DFT results

Compound; Case; Functional; Remark; Absolute IR intensity A per cell (E-field perpendicular to the surface) [km/mol]
(110)-oriented silicon with hydrogen surface termination outside the reaction site; band of the bend of SiH bonded to three Si (6 modes per cell) at the reacting site before the step SiH2Cl* → SiH* + HCl(g) (at two bonded surface atoms (Si-SiH2Cl and Si-H)), 1.3 nm² cell; r²SCAN+rVV10; "not checked against measurements; this method's intensities are noisy on Si and Ge, and weak ones by twofold or more"; 3.6